First-principles data

| Formula | Symmetry | Method | Theoretical band gap E$_{g}$ [eV] |
|---|---|---|---|
| RbFe$_{2}$Se$_{3}$ | No. 63 | r2SCAN+rVV10 | 1.20 |